O-doped Σ11 (113)[1-10] symmetric tilt grain boundary in fcc Au, one solute per 0.71 nm² of boundary area by RPBE (remark: the same calculation in r2SCAN missed its lab check) -> segregation energy from an interstitial site in bulk Au (negative if bound) (most stable site) -0.25 eV